Calculated properties

## In3AlN2AsP (P1)
PET-OMat-S (machine-learned potential) results
energy of mixing from In3AlN2As2 and In3AlN2P2 in the Pm structure: 3.365 meV/atom

## In6Al2N4AsP3 (Cm)
PBEsol results
energy of mixing from In3AlN2As2 and In3AlN2P2 in the Pm structure: -0.054 meV/atom